DFT results

At the SCAN+rVV10 level, Ag3LiS2 in R-3m shows a hole mass (harmonic mean over directions) of 1.320 m_e. According to PET-OMat-S (machine-learned potential), tetragonal VW2Mo5 in I4/mmm has an elastic constant C44 of 98.15 GPa, a Poisson's ratio (Hill average) of 0.304, a longitudinal speed of sound in a polycrystal of 5.832 km/s, a transverse speed of sound in a polycrystal of 3.093 km/s and an elastic Debye temperature of 412.1 K. According to PBEsol, Sc2InAl2N5 in R-3m (at 12 GPa) has a computed band gap of 0.76 eV. At the PBEsol level, tetragonal Sc4Zr2Cr2ON in I4/mmm (remark: without LO-TO splitting) shows a top optical phonon of 553 cm⁻¹. According to PBEsol, BaCa2MgO in P4/mmm has a density of 3.202 g/cm³, a mean distance to the nearest neighbour of 2.710 Å, a lattice constant a of 4.854 Å, a lattice constant c of 5.675 Å and a mean distance from the Ca site to its 2 nearest neighbours of 2.427 Å. According to r2SCAN, monoclinic Cs2H2SSe in Pm (cell parameters taken from Rb2H2SSe) has a mean distance to the nearest neighbour of 1.995 Å and a mean distance from the Cs site to its 10 nearest neighbours of 3.428 Å. At the LDA level, orthorhombic BaGa2Se2Te2 in Cccm shows a hole mass (harmonic mean over directions) of 0.617 m_e. According to PBEsol, orthorhombic Zr2NbCo6Sn3 in Immm has a density of states within about 0.4 eV of the Fermi level of 0.685 states/eV per atom, a spin polarisation near the Fermi level of -45.00 %, a shear modulus (Hill average) of 68.30 GPa, a Young's modulus (Hill average) of 181.7 GPa, a largest spin moment on one atom of 1.066 μB and a Poisson's ratio (Hill average) of 0.330. At the vdW-DF-cx level, rhombohedral SrRhF6 in R-3 shows a net moment of 0.12 μB per atom. According to r²SCAN+rVV10, cubic TiRh7 in Fm-3m has a density of states within about 0.2 eV of the Fermi level of 0.828 states/eV per atom. At the r2SCAN level, tetragonal Cd3S2Te in I-4m2 shows an energy of formation of -0.69 eV per atom. At the r2SCAN level, tetragonal ordered Zr0.5Ti0.5PtSi in P-4m2 (-4.5% biaxial strain parallel to (001)) shows a computed band gap of 1.04 eV.